Simulation summary

YScIn2N4 (space group Pm), (001) in-plane biaxial strain of +3% by r²SCAN → mean electron effective mass 0.20 m_e
Pb2ZrTiO6 (space group Amm2), uniaxial strain ∥ [010]: +2% by DFT-LDA → mean electron effective mass 0.31 m_e
Ta2O5 (space group Cm), uniaxial strain ∥ [001]: -1.6% by GGA-PBE → mean electron effective mass 2.34 m_e
ordered Ga0.5Al0.5P (space group Pmc21), uniaxial strain ∥ [001]: +2.4% by GGA-PBEsol → mean electron effective mass 0.27 m_e